Simulation summary

Calculations on ZrHfSi2 (P21/m) with WC yield a N(E) within ~0.2 eV of EF of 0.245 states/eV per atom.

With PBE, we obtain for tetragonal lead iron tin oxide PbFe2SnO6 (P4/mmm) a N(E) within ~0.2 eV of EF of 0.386 states/eV per atom and a largest local magnetic moment (spin contribution) of 2.711 μB.